First-principles data

Crystal; Method; Remark; Result
non-crystalline SiBC (atomic ratio Si:B:C = 10:42:48, density 2.847 g/cm³); r²SCAN+rVV10; "a learned potential made the glass; the glass is under strong stress; this method failed its lab check; its conductivities tend to be low"; AF thermal conductivity at 600 K 2.38 W/mK
non-crystalline zirconium lanthanum tellurium oxide (Zr/(Zr+La+Te) = 0.35, La/(Zr+La+Te) = 0.13); r²SCAN+rVV10; a learned potential made the glass; "minimum thermal conductivity κ_min at 300 K from the Cahill model 0.68 W/mK; high-temperature k_min from the Cahill model 0.72 W/mK; longitudinal wave velocity 3.75 km/s; shear sound velocity 2.09 km/s"
non-crystalline AlHfSrON (30.8 at.% Al, 6.8 at.% Hf, 2.4 at.% Sr, 55.8 at.% O and 4.2 at.% N); r²SCAN+rVV10; a learned potential made the glass; "minimum thermal conductivity κ_min at 300 K from the Cahill model 1.2 W/mK; high-temperature k_min from the Cahill model 1.5 W/mK; longitudinal wave velocity 6.46 km/s; shear sound velocity 3.52 km/s"
non-crystalline tantalum lanthanum oxide (La/(Ta+La) = 0.18); DFT (r2SCAN); a learned potential made the glass; ε(0) 20.123